Computed values

## UBi2O6 (space group P-3m1), +1.5% biaxial strain in the (0001) plane
DSH results
computed bandgap energy: 3.35 eV